Calculated properties

| formula | space group | system | theory | result |
|---|---|---|---|---|
| Ni(BrO3)2 | Pa-3 | temperature: 300 | Boltzmann equation in the hybrid HSE06 | phonon ⟨Γ/ω⟩ at 300 K (HSE06, BTE) 3.30 %; off-diagonal share of the lattice thermal conductivity at 300 K in an HSE06 BTE calculation 20.00 % |
| B2 O6 V1 Y1 | R-3 | temperature: 300 | Boltzmann equation in the hybrid HSE06 | phonon ⟨Γ/ω⟩ at 300 K (HSE06, BTE) 1.37 %; off-diagonal share of the lattice thermal conductivity at 300 K in an HSE06 BTE calculation 3.04 % |
| Cu2ZnPtO4 | Cmmm | temperature: 300 | Boltzmann equation in the hybrid HSE06 | phonon ⟨Γ/ω⟩ at 300 K (HSE06, BTE) 2.68 %; off-diagonal share of the lattice thermal conductivity at 300 K in an HSE06 BTE calculation 1.42 % |
| O4 Ta1 V1 | I41md | temperature: 300 | Boltzmann equation in the hybrid HSE06 | phonon ⟨Γ/ω⟩ at 300 K (HSE06, BTE) 1.64 % |
| K2SrBeI4Br2 | Cmc21 | temperature: 300 | Boltzmann equation in the hybrid HSE06 | phonon ⟨Γ/ω⟩ at 300 K (HSE06, BTE) 9.02 % |
| Ba1 Cd1 F7 Ga1 | C2/c | temperature: 300 | Boltzmann equation in the hybrid HSE06 | phonon ⟨Γ/ω⟩ at 300 K (HSE06, BTE) 9.48 % |
| Cr1 Hf1 O6 Sb1 | P-31c | temperature: 300 | Boltzmann equation in the hybrid HSE06 | phonon ⟨Γ/ω⟩ at 300 K (HSE06, BTE) 0.75 %; off-diagonal share of the lattice thermal conductivity at 300 K in an HSE06 BTE calculation 1.43 % |
| Mg1 Mn1 Se2 | P-4m2 | temperature: 300 | Boltzmann equation in the hybrid HSE06 | phonon ⟨Γ/ω⟩ at 300 K (HSE06, BTE) 1.02 %; off-diagonal share of the lattice thermal conductivity at 300 K in an HSE06 BTE calculation 0.40 % |